{"compound": "Ti in place of one Ru atom 2.3 Å below the Ru(10-11) surface", "method": "rev-vdW-DF2", "remark": "this method missed its lab check on pure metals", "substitution energy of Ti for Ru relative to bulk Ti and bulk Ru [eV]": -1.37, "segregation energy E_seg with respect to the same type of site at a depth of 4.4 Å (negative if this site is favoured) [eV]": -0.27}
{"compound": "lithium- and yttrium-codoped wurtzite ZnO, with 8.33% and 8.33% of cation sites occupied, respectively", "system": "stress-free, Zn40Li4Y4O48 SQS supercell, one configuration, monodomain", "method": "DFT (LDA)", "remark": "the same calculation in r2SCAN+rVV10 missed its lab check", "piezoelectric strain constant d33 [pm/V]": 21.0, "piezoelectric strain constant d31 [pm/V]": -9.8, "piezoelectric strain constant d15 [pm/V]": -16.8, "effective piezoelectric coefficient d33,f of a clamped film along c [pm/V]": 9.27}
{"compound": "baddeleyite-type hafnium dioxide", "system": "nearest-neighbor Vac(O)–H(i) pair, O site type: 3 × Hf at mean 2.08 Å, spin polarization 1 μB at q = +2 and 0 μB at q = +1, metastable minimum used for q = +1", "method": "DD-r2SCAN", "remark": "one charge is never the lowest (negative U); the pair isn't bound at some charges; the host also self-traps holes; such values missed their lab check", "emission bandwidth at 0 K for hole capture by a center of charge +1 [eV]": 0.49}
{"compound": "beta-Ga2O3", "space_group": "C2/m", "system": "Al on Ga's site next to a vacancy of O, on the O site with 3 Ga neighbours at a mean 1.91 Å and the Ga site with 6 O neighbours at a mean 2.00 Å, net spin 0 μB at charge +2 and 1 μB at charge +1, in a metastable form at charge +2", "method": "HISS", "remark": "one charge is never the lowest (negative U); the pair isn't bound at some charges; one vibration describes it poorly; the host also self-traps holes; such barriers missed their lab check, and real ones can be far lower", "classical hole-capture energy barrier from the crossing of the configuration-coordinate curves, initial charge +1 [eV]": 0.86}
{"compound": "Al–N bond cleavage in AlCl2(H2O)-NHAl(OH)2(H2O) (a cluster model of AlN) by HCl in aqueous solution", "system": "3 additional explicit water molecules, 1 M preassociated etchant, incoming ligand binds to the metal first", "method": "ωB97M-V/SMD//B3LYP-D4", "remark": "this method missed its lab check; a structure keeps a stray imaginary mode; includes the metal's uptake of water; the metal may hold too few waters; forms with a further bridge, which can be much lower, were left out", "electronic complexation energy (reactant complex minus separated reactants) [kJ/mol]": -120.9}
{"compound": "amorphous InGa3Zn2O8 capped with amorphous Al2O3", "system": "O atom (bonded to 1 H at 0.96 Å, 1 Ga at 1.85 Å and 1 Zn at 2.10 Å; bonded to the added H; 1.9 Å into the amorphous InGa3Zn2O8 from the interface) at a Ga vacancy with added H (charge -2; 1.6 Å into the amorphous InGa3Zn2O8 from the interface) in a stack", "method": "HSE06 ΔSCF", "remark": "atoms' shifts narrowly missed their lab check; one small model of the interface; includes a wider rearrangement of the stack; atoms move off their sites", "O 1s binding energy shift relative to the average inside the defect-free amorphous InGa3Zn2O8 [eV]": 1.47}
{"compound": "(0001) face of beta-Si3N4 bearing 6.0 NH2 and 6.0 NH species per square nanometre", "system": "O atom (in C2CoNO3; bonded to N) of the adsorbed product of the step Co(CO)3(NO) → Co(CO)2(NO)* + CO, adsorbate coverage of 0.67 per nm²", "method": "PBEsol ΔSCF on r2SCAN+rVV10 geometries", "remark": "its lab check passed, but had no case like this; the product may have lower forms; less sure, as electrons probably drifted into a level that the hole pulls down", "O 1s core ionization energy (relative to the vacuum level of the surface with no adsorbate, calibrated using one experimental peak) [eV]": 537.17}
{"compound": "4H-silicon carbide", "system": "nearest-neighbor Sc(Si)–C(i) pair, 4H polytype, charge 0, spin 1/2, on the quasi-cubic site of Si, about Cs symmetry, nucleus: Sc with 6 C at 2.09 to 2.61 Å, part of the defect, 2.34 Å from the atom with the most spin", "method": "DFT-HSE06", "remark": "transition-metal guests' couplings missed their lab check", "isotropic ⁴⁵Sc hyperfine coupling constant A_iso [MHz]": -32.7, "b(⁴⁵Sc) (where A∥ = a + 2b) [MHz]": 8.11}
{"compound": "thermal ALD of NiSi with a NiCl2 half-cycle followed by a SiH3CH3 half-cycle on Ni/Si-terminated NiSi(010), axis setting b < a < c", "system": "doses: 10 Pa for 2 s then 100 Pa for 10 s, with 5 s purges", "method": "a mean-field microkinetic model on r2SCAN+rVV10//rev-vdW-DF2 (worse than guessing on published processes)", "remark": "this model missed its lab check; growth may be false or begin too cold, as the functionals may put it too far downhill; growth from the precursor alone may be false; some by-products' volatility is assumed; saturation is unsure, as dense layers rebuild the surface; self-limited growth, with solid C favoured; the amount may depend on the film's assumed reach; not yet steady", "net Ni GPC at 200 °C [atoms/nm²]": 9.1, "net Si GPC at 200 °C [atoms/nm²]": 6.9}
{"compound": "α-Ga2O3 (R-3c) with Zr/(Zr+Ga) = 6.25% (2.6×10²¹ cm⁻³)", "system": "non-SOC calculation, ordered array of neutral impurities, host at its undoped r2SCAN lattice constants", "method": "DFT-r2SCAN", "remark": "not checked against measurements", "change in VBM energy due to doping, with the host atom cores as reference [eV]": -0.132, "Bloch character retained by the valence band edge [%]": 92, "Zr-projected weight of the valence-band edge [%]": 0.2, "energy shift of the bottom of the conduction band on doping, with the cores of the host atoms lined up [eV]": 0.138, "retained spectral weight at the conduction band minimum (CBM) [%]": 93, "atom-projected weight of Zr at the conduction band edge EC [%]": 0.9}
{"compound": "Nb_4 on clean MgO(100)", "system": "lowest-energy geometry found, no chemical reaction with the support", "method": "HSE06+D3(BJ)//r2SCAN+rVV10", "remark": "the same calculation in r2SCAN+rVV10 missed its lab check", "−E_form per atom of the adsorbed cluster, relative to isolated adatoms (positive = stable) [eV]": 2.38, "average binding energy per atom of the supported cluster, free-atom reference (positive = bound) [eV]": 4.20, "E_2 + E_2 − EN (adsorbed clusters, N the total number of atoms) [eV]": 3.47}
{"compound": "gas-phase dissociation IrCp(CO)(thf) → Ir(CO)(thf) + Cp", "system": "thf: tetrahydrofuran", "method": "ωB97M-V//ωB97X-D3(BJ)", "remark": "not checked against measurements", "D_0 [eV]": 2.88}
{"compound": "non-crystalline In-Ga oxide of metal composition In:Ga = 1:5", "system": "O atom (bonded to 2 In and 1 Ga; 3.28 Å from the defect) at an O vacancy (charge 0; the missing O was bonded to 1 In and 2 Ga; nearest metals Ga at 1.3 Å, Ga at 1.8 Å, In at 2.4 Å, Ga at 3.3 Å and Ga at 3.6 Å)", "method": "HSE06 on r2SCAN geometries", "remark": "such values missed their lab check; a learned potential made the glass", "C_Q (e²qQ/h) of ¹⁷O [MHz]": 4.75}
{"compound": "gaseous SnCl4(NH3)", "system": "name: amminetetrachlorotin", "method": "CCSD(T)//ωB97X-D3(BJ)", "remark": "not checked against measurements", "vertical IP [eV]": 11.07, "adiabatic ionization potential [eV]": 10.10, "E(neutral) − E(anion) with both at the neutral equilibrium geometry [eV]": 0.87, "adiabatic EA [eV]": 2.01, "E(neutral) − E(anion) at the anion's equilibrium geometry [eV]": 3.63}
{"compound": "Ti(CH3)Cl3* fragmentation step giving TiCl3* + CH3* on a Ti5Si3(0001) slab with an Si/Ti mixed termination", "method": "harmonic transition-state theory on optB88-vdW//rev-vdW-DF2", "remark": "the same calculation in rev-vdW-DF2 missed its lab check on barriers; the program warned about an electronic state; a stray imaginary mode, so a lower structure may lie near; it probably has a faster way to split", "lg(k_fwd/s⁻¹) at 200 °C": 11.2, "lg(k_fwd/s⁻¹) at 300 °C": 11.6, "lg(k_fwd/s⁻¹) at 400 °C": 11.8, "log10 of the reverse rate coefficient in s⁻¹ per surface site at 300 °C, for unit coverages of the reacting species": -4.9}
{"compound": "amorphous InGaZnO4 after 0.9 per nm² O-to-2 F replacements on the bare surface", "system": "recoil ejection of GaF from the surface, kick along the outward normal to the group GaF as a whole with ligands that it shared with its neighbours, which has 3 Ga-O, 1 Ga-F and 1 F-In bonds to the surface and whose Ga lies 1.48 Å below the highest atom, 1.16 nm² cell at 0 K, one trajectory after a recoil of 17.18 eV, the departing fragment being the kicked atoms with any ligands that hung on them, less any that have broken away", "method": "r2SCAN molecular dynamics", "remark": "a learned potential made the glass", "kinetic energy of the departing fragment along the surface normal at t = 8.75 fs [eV]": 15.74, "kinetic energy of the departing fragment along the surface normal at t = 18.06 fs [eV]": 13.44, "kinetic energy of the departing fragment along the surface normal at t = 27.95 fs [eV]": 11.14, "kinetic energy of the departing fragment along the surface normal at t = 39.19 fs [eV]": 8.60, "kinetic energy of the departing fragment along the surface normal at t = 51 fs [eV]": 6.12, "kinetic energy of the departing fragment along the surface normal at t = 65.31 fs [eV]": 4.20}
{"compound": "reaction Sc(CH3NCH2)(N(CH3)2)* → Sc(N(CH3)2)* + CH3NCH2* on Sc/Si-terminated ScSi(010) (axes c < a < b)", "method": "RPBE//rev-vdW-DF2", "remark": "this method puts whole depositions too far uphill", "ΔEr (each adsorbed species calculated separately) [eV]": 1.43}
{"compound": "α-Al2O3", "space_group": "R-3c", "system": "C on O's site next to Zr on Al's site, in its lowest form at each charge", "method": "DFT-HSE06", "remark": "the supercell may bias an open shell's anisotropy; not checked against measurements", "(0/-1) charge transition level above the VBM at -1.5% hydrostatic volume change [eV]": 4.594, "(0/-1) charge transition level above the VBM at +1.5% hydrostatic volume change [eV]": 4.496, "Fermi level above EV at which the stable charge state changes between 0 and -1, with -2% biaxial strain in the (001) plane [eV]": 4.631, "Fermi level above EV at which the stable charge state changes between 0 and -1, with +2% biaxial strain in the (001) plane [eV]": 4.253, "Fermi level above EV at which the stable charge state changes between 0 and -1, for the lowest-energy defect orientation at -1% strain under uniaxial stress along [100] [eV]": 4.560, "Fermi level above EV at which the stable charge state changes between 0 and -1, for the lowest-energy defect orientation at +1% strain under uniaxial stress along [100] [eV]": 4.493}
{"compound": "reaction HfCpCl3* → Hf(cyclo[CCHCHCHCH])Cl3* + H* on Hf/N-terminated HfN(100)", "method": "r2SCAN+rVV10//rev-vdW-DF2", "remark": "the same calculation in rev-vdW-DF2 missed its lab check", "activation energy (Ea) relative to the adsorbed reactant state [eV]": 0.97, "transition-state energy referenced to the vapor-phase reactant [eV]": -3.09}
{"compound": "non-crystalline Ga-Zn oxide of metal composition Ga:Zn = 1:5", "system": "O atom (bonded to 2 Ga and 1 Zn at 1.86 to 2.06 Å), quenched sample no. 7, free of defects", "method": "LAK on r2SCAN geometries", "remark": "such values missed their lab check; a learned potential made the glass", "C_Q (e²qQ/h) of ¹⁷O [MHz]": 4.36}
{"compound": "non-crystalline In-Ga oxide of metal composition In:Ga = 2:1", "system": "O atom (bonded to 3 In and 1 Ga; 3.25 Å from the defect) at an O vacancy (charge 0; the missing O was bonded to 2 In and 2 Ga; nearest metals In at 1.8 Å, Ga at 1.8 Å, In at 2.1 Å, Ga at 2.3 Å and Ga at 3.7 Å)", "method": "HSE06 on r2SCAN geometries", "remark": "such values missed their lab check; a learned potential made the glass", "C_Q (e²qQ/h) of ¹⁷O [MHz]": 2.50}
{"compound": "α-cristobalite SiO2(101) with 2.4 OSiMe3 and 2.4 OH per nm²", "system": "C atom (in a molecule with no bond to the surface; bonded to 2 H and 2 C; one of 2 alike) of intact adsorbed BuOH, coverage 0.61 per nm²", "method": "r2SCAN on r2SCAN+rVV10 geometries", "remark": "one of several forms of this termination", "ground-state QTAIM charge of C [e]": 0.05, "Bader charge of C with the core hole (hole charge included) [e]": -1.08, "change in adsorbate Bader electron population from the ground state to the core-hole state (overestimates electron transfer)": 0.07, "initial-state C 1s CLS range over like atoms (max − min) [eV]": 0.21}
{"compound": "model 2 of an amorphous SiO2 film on amorphous InGaZnO4", "system": "O vacancy with added H (charge +1; 0.1 Å into the amorphous SiO2 from the interface; nearest its centre are H at 0.0 Å, Si at 1.5 Å and O at 2.4 Å) in a stack", "method": "PBEsol on HSE06 geometries", "remark": "atoms' shifts narrowly missed their lab check; one small model of the interface; includes a wider rearrangement of the stack", "defect-induced initial-state ΔEB(Si 2p) for one atom at a distance of 1.5 Å from the defect center [eV]": -0.11, "defect-induced initial-state ΔEB(O 1s) for one atom at a distance of 2.4 Å from the defect center [eV]": 0.29, "defect-induced initial-state ΔEB(O 1s) for one atom at a distance of 2.5 Å from the defect center [eV]": 0.26, "defect-induced O 1s XPS binding energy shift in the initial-state approximation for the one atom of the lower-valued of 2 types located 2.6 Å from the center of the defect [eV]": 0.19, "initial-state contribution to the defect-induced O 1s binding-energy shift ΔEB of an individual atom 2.6 Å from the defect center (algebraically higher of 2 distinct shifts at that distance) [eV]": 0.42, "defect-induced initial-state ΔEB(O 1s) for one atom at a distance of 2.9 Å from the defect center [eV]": 0.26}
{"compound": "single Cl adatom on clean NiAl(110)", "method": "transition-state theory on r2SCAN+rVV10", "remark": "this method missed its lab check on barriers; only a scale, as the barrier is under 3 kT", "adatom hop rate per path along the second-easiest diffusion direction at 250 °C [s⁻¹]": 2.2e+11, "adatom hop rate per path along the second-easiest diffusion direction at 400 °C [s⁻¹]": 4.2e+11}